Simulation summary

LAK on r2SCAN geometries predicts that an O atom (bonded to 2 In, 1 Ga and 1 Zn at 1.87 to 2.22 Å) in amorphous InGaZnO4 of low density (4.75 g/cm³) (defect-free, quenched sample 4) (remark: such values missed their lab check; a learned potential made the glass) has a quadrupole coupling C_Q of ¹⁷O of -2.18 MHz. r2SCAN predicts that molybdenum (Mo) (Im-3m, cubic) (pure shear stress on the (112) plane in the [11-1] direction) (remark: this method missed its lab check; in r2SCAN an instability sets in before the peak) has an ideal shear strength (first peak of the true stress) of 22.4 GPa and a ratio of the ideal strength to the shear modulus of 0.166. r2SCAN+rVV10 predicts that the band of the symmetric C-H stretch of CH3 bonded to C (4 modes per cell) at the reacting site after the step Hf(NEtMe)4 → Hf(NEtMe)3* + NEtMe* on bare α-quartz SiO2(0001), closed by siloxane bridges (1.4 nm² cell) (remark: not checked against measurements; the product may have lower forms) has an infrared intensity (per cell, field normal to the surface) of 42 km/mol. PBEsol predicts that a single ruthenium adatom at a B step with a triangular microfacet on Ru(0001), with W in every third edge site (remark: the same calculation in r2SCAN+rVV10 missed its lab check on metal adatoms; the added element's arrangement is assumed) has an adsorption energy at the step's foot, from the free atom (negative if bound) of -7.032 eV. r2SCAN gives a N_O center in baddeleyite-type hafnia (at the O site with 3 Hf neighbors (average distance 2.08 Å), spin moment 1 μB in the +2 charge state and 0 μB in the +1 charge state, with the +2 charge state in a metastable structure) (remark: one charge is never the lowest (negative U); from an extrapolated curve; such values missed their lab check) a relaxation energy (charge +2, from the geometry of charge +1) of 1.14 eV and a Huang Rhys factor (charge +2, from the geometry of charge +1) of 28. r2SCAN predicts that ruthenium aluminide (RuAl) (Pm-3m, cubic) ([211] tensile deformation with full transverse and shear relaxation) (remark: run without spin, though a magnetic state lies lower at the highest stress; past the first instability in r2SCAN) has a distance between the Ru-Al neighbours that the load stretches most (at 15% tensile strain) of 2.920 Å, a distance between the Ru-Al neighbours that the load stretches most (at 17.5% tensile strain) of 2.986 Å, a distance between the Ru-Al neighbours that the load stretches most (at 20% tensile strain) of 3.053 Å, a distance between the Ru-Al neighbours that the load stretches most (at 22.5% tensile strain) of 3.123 Å, a distance between the Ru-Al neighbours that the load stretches most (at 25% tensile strain) of 3.193 Å and a distance between the Ru-Al neighbours that the load stretches most (at 27.5% tensile strain) of 3.263 Å. RPBE-D3//r2SCAN+rVV10 gives hexafluoroacetylacetone (enol) adsorbed on hydroxylated α-Al2O3(0001), with 15.3 bridging OH per nm² (coverage 0.73 per nm², reacted: split into C5HO2F6 (unbound) and H (on O), 1 O-H bond opened) (remark: not checked against measurements; other products may be lower) a reactive adsorption energy from the gas (negative if exothermic) of -1.15 eV.